Computed values

Calculations on P2O2Te in I4/mmm with r2SCAN+D3(BJ)-ATM yield a density of states within about 0.2 eV of the Fermi level of 0.230 states/eV per atom.